DFT results

* AgAlSiTe$_{4}$ in I-4, no. 82, +1.6% uniaxial strain along [001]: HSE06 volume per atom 31.2 Å³ per atom